Simulation summary

HSE06-D3//r2SCAN+rVV10 gives SiMe3(NHSiMe3) adsorbed on α-quartz SiO2(0001) with 9.7 geminal silanols per nm² (adsorbed without dissociation, 0.70/nm²) (remark: the same calculation in r2SCAN+rVV10 missed its lab check) an adsorption energy (negative if bound) of -0.80 eV.

r²SCAN gives an In atom (neighbours O at 2.04, 2.07, 2.14, 2.16 and 2.30 Å; nearest metal Ga at 2.99 Å; 3.68 Å from the defect) at an O vacancy holding one H (charge 0; as H on metal; the missing O was bonded to 2 In and 1 Ga; nearest metals Ga at 1.7 Å, In at 2.7 Å, Zn at 3.3 Å, Ga at 3.3 Å and In at 3.4 Å) in a-InGaZnO4 at a low density of 4.75 g/cm³ (remark: a learned potential made the glass) a s contribution to the local spin moment in the PAW sphere of 0.002 electrons, a p-projected spin density integrated over the atomic PAW sphere of 0.001 electrons and a d-projected spin population within the atomic PAW sphere of 0.000 electrons.